Computed values

## InGaZnO4 in a low-density amorphous state at 4.75 g/cm³, O atom (neighbours Ga at 1.80 Å (which has 4 O), In at 2.11 Å (5 O), In at 2.13 Å (5 O)), defect-free, melt-quenched sample 1, broadened by 1 eV, energy scale aligned to the experimental peak of ZnO
LAK with a full core hole on r²SCAN geometries results
remark: such values missed their lab check; a learned potential made the glass
O K-edge absorption onset at a cross section of 0.25 Mb: 531.71 eV
center of gravity of the O K-edge absorption from 528 to 548 eV: 538.40 eV
O K-edge XAS peak position (1st of 2 peaks): 533.3 eV
absorption peak position E_peak at the O K edge (peak 2 of 2): 537.5 eV